Calculated properties

When the (40-1) LaNi2In2 surface (C2/m, monoclinic) (ISPIN = 1) is calculated with GGA-PBEsol, the γ_surf is 1.0 J/m2. We ran r2SCAN+D4 on the (001) NbS2Cl2 surface (C2/m, monoclinic) and found that its γ_surf is 0.1 J/m2. We ran r²SCAN on the (111) Ca3CrN3 surface (Cmcm, orthorhombic) and found that its γ_surf is 1.1 J/m2. We ran r²SCAN on the (110) Y3Bi2O surface (P4/nmm, tetragonal) and found that its γ_surf is 0.7 J/m2.